Calculated properties

Hf2B3Cl (P-3m1) | r2SCAN+rVV10 | hyperbolic window width ΔE 0.45 eV | chroma √(a*² + b*²) 3 | color coordinate L* 74 | a* value 3 | colour coordinate b* 1 | minimum plasma energy over polarizations 0.45 eV